First-principles data

* CuMnTi₂ in P4/mmm, tetragonal: r²SCAN magnetic moment 0.00 μB per atom
* CaBa₅Li₂N₂ in Amm2, orthorhombic: r²SCAN magnetic moment 0.00 μB per atom